DFT results

| Formula | Space group | Case | Theory | Remark | Specific surface energy [J m-2] |
|---|---|---|---|---|---|
| tetragonal AsCuIn2S2(100) surface | I-4m2 | film 4.1 angstroms in thickness | r2SCAN+D3(BJ) | - | 0.54 |
| BaIrRhB2 | I-4m2 | (100) surface, 7.8 Å film | LDA | doubtful: it includes the strain energy of another functional's geometry | 1.75 |
| monoclinic In2PSb(010) surface | P21/m | film 11.0 angstroms in thickness | HSE06 | doubtful: it includes the strain energy of another functional's geometry | 0.31 |
| tetragonal FeNi3Pt4(100) surface | I4/mmm | film 7.6 angstroms in thickness | EAM (force field) | - | 2.53 |
| AgBS2 | C2/c | (001) surface, 9.2 Å film | HSE06 | - | 0.24 |
| orthorhombic BaCu2HfSe4(100) surface | I222 | film 12.6 angstroms in thickness | sX-LDA | doubtful: it includes the strain energy of another functional's geometry | 0.45 |
| orthorhombic Ba2PdSr(010) surface | Immm | film 12.1 angstroms in thickness | r2SCAN+SOC | doubtful: it includes the strain energy of another functional's geometry | 0.38 |
| tetragonal AlCo2NiPt2(110) surface | P4mm | film 5.7 angstroms in thickness | EAM (force field) | - | 2.12 |
| orthorhombic As2CaPd(001) surface | Cmcm | film 4.6 angstroms in thickness | optB88-vdW | doubtful: it includes the strain energy of another functional's geometry | 0.59 |
| Au5Cu2 | C2/c | (001) surface, 10.9 Å film | TM | doubtful: it includes the strain energy of another functional's geometry | 1.48 |
| hexagonal CuLuSi(11-20) surface | P63/mmc | film 4.1 angstroms in thickness | PET-MAD-S 1.6 (machine-learned potential) | - | 1.69 |
| hexagonal AgPd2Zn6(10-10) surface | P-62m | film 12.8 angstroms in thickness | PBEsol | - | 1.30 |
| monoclinic Bi2F8Fe(100) surface | C2/m | film 9.3 angstroms in thickness | r²SCAN | - | 0.86 |
| RuO2 | C2/m | (100) surface, 13.8 Å film | vdW-DF-cx | doubtful: it includes the strain energy of another functional's geometry | 1.40 |
| orthorhombic Cd2HgO3(010) surface | Imm2 | film 16.2 angstroms in thickness | PBEsol | - | 0.77 |
| tetragonal MgNi2Ta(110) surface | P4/mmm | film 8.7 angstroms in thickness | r2SCAN+rVV10 | - | 1.98 |
| tetragonal CdS(110) surface | P42/mnm | film 7.5 angstroms in thickness | Stillinger-Weber (force field) | - | 0.90 |
| tetragonal Mo3NbW(100) surface | I4mm | film 9.5 angstroms in thickness | PBEsol | - | 3.72 |
| rhombohedral CdHgS2(10-10) surface | R-3m | film 5.9 angstroms in thickness | MACE-MPA-0 (machine-learned potential) | - | 0.19 |
| tetragonal Sb2Zn(001) surface | P43212 | film 10.5 angstroms in thickness | LDA | doubtful: it includes the strain energy of another functional's geometry | 0.38 |
| trigonal BeMgSe2(11-20) surface | P3m1 | film 11.6 angstroms in thickness | PBEsol+D3(BJ) | doubtful: it includes the strain energy of another functional's geometry | 0.65 |
| monoclinic CdHgSe2(010) surface | Cm | film 6.5 angstroms in thickness | rev-vdW-DF2 | doubtful: it includes the strain energy of another functional's geometry | 0.36 |
| orthorhombic BaH4Mg(110) surface | Cmcm | film 7.9 angstroms in thickness | MS-B86bl | doubtful: it includes the strain energy of another functional's geometry | 0.46 |
| YbCeSe3 | Cmcm | (110) surface, 3.8 Å film | PBEsol | - | 0.69 |